Simulation summary

phosphorus substituted for aluminum at the coincidence interface of Al3Sc(111) and oxygen-terminated alpha-quartz SiO2(0001), most stable site, one solute atom per 0.87 nm², matched at 3:4 surface cells, rotated by 30°, SiO2 strained by 1.7% and 1.7% by r²SCAN (remark: an idealized interface, with no sites tried inside the SiO2; the partner has distorted; a lower structure may exist) → distance between the phosphorus solute and its closest aluminum neighbor 2.35 Å, distance between the phosphorus solute and its closest scandium neighbor 2.57 Å, distance between the phosphorus solute and its closest oxygen neighbor 3.17 Å, P solute charge from Bader analysis -2.21 e, volume of the Voronoi polyhedron around the P solute 17.2 Å³
P substituting for Cu at the (101)[010] symmetric tilt grain boundary in θ-CuAl2, most stable site, one solute atom per 0.92 nm² by r²SCAN (remark: a lower structure of the clean boundary exists) → distance between the phosphorus solute and its closest aluminum neighbor 2.33 Å, distance between the phosphorus solute and its closest copper neighbor 2.63 Å, P solute charge from Bader analysis -2.34 e, volume of the Voronoi polyhedron around the P solute 15.3 Å³